Computed values

r²SCAN+rVV10 gives monoclinic Ba₂In₂Bi₂As (space group #12) a Ba 5p electron count per atom (filled states) of 6.0, a centroid of the occupied Ba 5p PDOS (EF = 0) of -13.92 eV, an In 5s electron count per atom (filled states) of 1.3, a centroid of the occupied In 5s PDOS (EF = 0) of -5.14 eV, an In 5p electron count per atom (filled states) of 1.9 and a Bi 6s electron count per atom (filled states) of 1.8. r2SCAN gives rhombohedral Mg₆Zn₇ (space group #166) a real dielectric function ε1(633 nm) of -35 and an imaginary permittivity ε″ at 633 nm of 26.